Calculated properties

r2SCAN, of the electrons alone, at long wavelengths run on RbSbF6 in R-3 finished: refractive index = 1.418, birefringence = 0.012
r2SCAN+D4 run on Bi₂HgS₄ in Fd3̄m, No. 227 finished: formation energy = -0.34 eV per atom